Computed values

With DD-PBE0 on HSE06 geometries, we obtain for a C-on-Si antisite next to S incorporated on the C sublattice in 4H-silicon carbide (4H polytype, charge +1, spin 1/2, on the hexagonal site of C and the quasi-cubic site of Si, about Cs symmetry, nucleus: S with 3 Si at 2.13 to 2.15 Å, part of the defect, 2.45 Å from the atom with the most spin) (remark: the isotropic part lacks core polarization) a ³³S Fermi contact hyperfine coupling of 44.9 MHz and a ³³S anisotropic hf interaction constant b (A<sub>parallel</sub> = a<sub>iso</sub> + 2b) of 1.77 MHz.